Simulation summary

## C2H4 adsorbate on non-crystalline SiO2 with an areal density of 4.1 OH groups per nm², molecularly adsorbed at 0.69 per nm²
r²SCAN+rVV10 results
remark: one small patch, and a learned potential made the glass; the surface is metastable, as it has a lower form; at best metastable, as a reacted form is lower in r2SCAN+rVV10
net Bader charge on the adsorbate: 0.05 e
vacuum level shift on adsorption: -0.05 eV

## H at an interstitial site in amorphous Ga-Zn oxide (Ga:Zn = 2:1 at. ratio), 168-atom cell, configuration 6
HSE06 + transition-state theory with r²SCAN prefactors results
remark: a learned potential made the glass; the activation energy is too high, to judge by measurements
activation energy of the defect's diffusivity (charge +1, 100 to 400 °C): 1.30 eV
log10 of the diffusivity's Arrhenius prefactor in cm²/s (charge +1, 100 to 400 °C): -1.2

## wurtzite-structure AlN with an overall cation-site La fraction of 8.33% and the dopants placed only in every other basal plane, no external stress, supercell composition Al44La4N48, one polar domain
DFT (PBEsol) results
remark: the same calculation in r2SCAN+rVV10 missed its lab check
piezoelectric constant d33: 5.8 pm/V
piezoelectric constant d31: -2.7 pm/V
piezoelectric constant d15: -6.0 pm/V
piezoelectric constant d33,f of a clamped film (along c): 4.13 pm/V

## Ru5 adsorbed on single-layer 1T-PtSe2, most stable configuration found, no reaction with the surface
rev-vdW-DF2 results
remark: the same calculation in r2SCAN+rVV10 missed its lab check; rests on an intact structure that is metastable against reacting with the surface
binding energy per atom against isolated adatoms (positive if bound): 1.00 eV
energy to detach one atom as an isolated adatom: 1.46 eV
energy per atom relative to the bulk metal: 2.66 eV
binding energy per atom against free atoms (positive if bound): 4.50 eV